{"compound": "Ca3S2Se", "space_group": "P-3m1", "method": "HLE16", "mean high-frequency relative permittivity": 4.410, "n∞ (orientational average)": 2.100, "extraordinary minus ordinary refractive index": -0.003}
{"compound": "CaTlInBrCl3", "space_group": "Cm", "method": "DFT (PBEsol)", "mean high-frequency relative permittivity": 3.915, "n∞ (orientational average)": 1.979}